monoclinic HfO2 (P2_1/c), Pd substituting for Hf (Pd_Hf), -3 charge state, S = 1/2, symmetry close to C1 | hybrid DFT (HSE06) | sum of Hf atomic spin populations 0.02 electrons | sum of O atomic spin populations 0.21 electrons | sum of Pd atomic spin populations 0.77 electrons